DFT results

crystal, system, theory, remark, result
a-In-Ga-O (cation ratio In:Ga = 1:5), "Ga atom (bonded to 3 O and 1 H; to 4 O without the defect; 1.79 Å from the defect) at an O vacancy holding two H (charge +2; as one H on metal and a hydroxyl; the missing O was bonded to 1 In and 2 Ga; nearest metals Ga at 1.8 Å, Ga at 1.9 Å, In at 2.5 Å, Ga at 3.2 Å and Ga at 3.6 Å)", r²SCAN, such values missed their lab check; a learned potential made the glass, quadrupole coupling C_Q of ⁷¹Ga 43.9 MHz; field-gradient asymmetry η 0.41
amorphous Ga-Zn oxide (Ga:Zn = 5:1), "Ga atom (bonded to 4 O; 3.84 Å from the defect) at interstitial H (charge -1; as H on metal; nearest metals Ga at 1.6 Å, Ga at 2.3 Å, Ga at 2.8 Å, Ga at 2.9 Å and Zn at 3.0 Å)", LAK on r2SCAN geometries, such values missed their lab check; a learned potential made the glass; usually not the lowest form at this charge, quadrupole coupling C_Q of ⁷¹Ga 16.0 MHz
a-Ga2O3, "Ga atom (bonded to 4 O; 3.64 Å from the defect) at interstitial H (charge -1; as H on metal; nearest metals Ga at 1.6 Å, Ga at 1.8 Å, Ga at 2.8 Å, Ga at 2.8 Å and Ga at 3.0 Å)", r²SCAN, such values missed their lab check; a learned potential made the glass; usually not the lowest form at this charge; includes a lasting rearrangement of the glass, quadrupole coupling C_Q of ⁷¹Ga 19.2 MHz; field-gradient asymmetry η 0.75
amorphous Ga-Zn oxide (Ga:Zn = 2:1), "Ga atom (bonded to 4 O at 1.81 to 1.91 Å), defect-free, quenched sample 8", HSE06 on r2SCAN geometries, such values missed their lab check; a learned potential made the glass, quadrupole coupling C_Q of ⁷¹Ga 19.3 MHz